First-principles data

crystal & system & functional & remark & result \\
\hline
glassy SiO$_{2}$ & reaction Si-O + H2O → Si-OH + H-O of one molecule with one Si-O bond, on average for 3 bonds taken as representative & r²SCAN on r²SCAN+rVV10 geometries & barely checked against measurements; a learned potential made the glass; probably about 0.2 eV too low, to judge by coupled cluster on molecules & transition-state energy (relative to the free gas and the empty glass) 1.43 eV; activation barrier (from the molecule's lowest state beside the bond) 1.69 eV \\
a-Al$_{2}$O$_{3}$ (7.2 OH/nm²) & reaction O-H* + GaMe3 → O-GaMe2* + CH4 (GaMe3 = trimethylgallium) at a full inhibitor layer of aniline (bound by aniline + OH* → C6H6N* + H2O; 4.5 per nm²), less one molecule per cell,, 1.11 nm² periodic slab model & r²SCAN+rVV10 & not checked against measurements; a higher saddle may lie on the way; one patch of a glass that a learned potential made; the slab has a lower form & transition-state energy (relative to the separated reactants) 0.33 eV; activation barrier (from the adsorbed state) 1.27 eV; shift of the transition-state energy by the inhibitor (inhibited less uninhibited surface, each at its best site) 1.23 eV \\
bare Ru(0001) & reaction RuO4 → RuO3* + O* at a full inhibitor layer of benzenethiol (bound by PhSH → C6H5* + S* + ½ H2; 1.9 per nm²), 1.57 nm² cell & r²SCAN+rVV10 & not checked against measurements & transition-state energy (relative to the separated reactants) -3.05 eV; shift of the transition-state energy by the inhibitor (inhibited less uninhibited surface, each at its best site) 2.21 eV \\
a-HfO$_{2}$ (6.7 OH/nm²) & reaction O-H* + HfCp2Cl2 → O-Hf(C5H5)2Cl* + HCl (HfCp2Cl2 = dichlorobis(cyclopentadienyl)hafnium) at a full inhibitor layer of acetylacetone (enol) (bound by Hacac + OH* → C5H7O2* + H2O; 3.3 per nm²), less one molecule per cell,, 1.19 nm² periodic slab model & optB88-vdW//r²SCAN+rVV10 & not checked against measurements; a higher saddle may lie on the way; from a constrained structure, not a true saddle; one patch of a glass that a learned potential made; the true top may be higher & transition-state energy (relative to the separated reactants) 2.29 eV; activation barrier (from the adsorbed state) 3.14 eV; shift of the transition-state energy by the inhibitor (inhibited less uninhibited surface, each at its best site) 2.97 eV \\
clean W(110) & reaction Hf(NEtMe)4 → Hf(NEtMe)3* + NEtMe* (Hf(NEtMe)4 = tetrakis(ethylmethylamido)hafnium) at a full inhibitor layer of (dimethylamino)trimethylsilane (bound by SiMe3(NMe2) → SiC5H14N* + ½ H2; 2.0 per nm²), 1.48 nm² periodic slab model & r²SCAN+rVV10 & not checked against measurements; the inhibitors move aside, over an unknown barrier & transition-state energy (relative to the separated reactants) 1.55 eV; activation barrier (from the adsorbed state) 2.33 eV; shift of the transition-state energy by the inhibitor (inhibited less uninhibited surface, each at its best site) 4.82 eV; reaction energy (from the separated reactants to the adsorbed products) 0.73 eV \\
amorphous Si3N4 with 4.3 NH2 and 4.3 NH per nm² & reaction [C5H7O2]* + Mo(NMe2)4 → NMe2* + [C5H7O2]Mo(NMe2)3 (Mo(NMe2)4 = tetrakis(dimethylamido)molybdenum) at a full inhibitor layer of acetylacetone (enol) (bound by Hacac + NH2* → C5H7O2* + NH3; 3.4 per nm²), 1.16 nm² cell & optB88-vdW//r²SCAN+rVV10 & not checked against measurements; from a constrained structure, not a true saddle; its edge-sharing tetrahedra may be unusually reactive; one patch of a glass that a learned potential made; the slab has a lower form & transition-state energy (relative to the separated reactants) 4.34 eV; activation barrier (from the adsorbed state) 5.49 eV \\
hydroxylated ZrO$_{2}$($\bar{1}$11) in the monoclinic phase, with 4.5 bridging OH/nm² & reaction O-H* + Ru(EtCp)2 → O-Ru(EtCp)* + EtCpH (Ru(EtCp)2 = bis(ethylcyclopentadienyl)ruthenium) at a full inhibitor layer of butylphosphonic acid (bound by BuPO3H2 + OH* → PC4H10O3* + H2O; 4.5 per nm²), 1.33 nm² periodic slab model & r²SCAN+rVV10 & not checked against measurements; from a constrained structure, not a true saddle; the reference layer relaxed to a lower form & transition-state energy (relative to the separated reactants) 9.16 eV; activation barrier (from the adsorbed state) 9.97 eV; shift of the transition-state energy by the inhibitor (inhibited less uninhibited surface, each at its best site) 8.37 eV \\